Calculated properties

LAK on r2SCAN geometries run on amorphous phase of In-Ga-Zn-O with 3:2:1 cation stoichiometry, Ga atom (bonded to 5 O; 3.26 Å from the defect) at interstitial H (charge +1; as a hydroxyl; nearest metals Zn at 2.4 Å, Ga at 2.5 Å, In at 2.6 Å, In at 2.9 Å and Ga at 3.0 Å) (remark: such values missed their lab check; a learned potential made the glass) finished: nuclear quadrupole coupling constant C_Q of ⁷¹Ga = -8.6 MHz
HSE06 on r2SCAN geometries run on amorphous InGaZnO₄ generated with a cooling rate of 3 K/ps, Ga atom (bonded to 4 O; 3.63 Å from the defect) at interstitial H (charge -1; as H on metal; nearest metals Zn at 1.6 Å, In at 1.8 Å, In at 3.4 Å, In at 3.4 Å and Zn at 3.4 Å) (remark: such values missed their lab check; a learned potential made the glass; usually not the lowest form at this charge; includes a lasting rearrangement of the glass) finished: nuclear quadrupole coupling constant C_Q of ⁷¹Ga = 23.4 MHz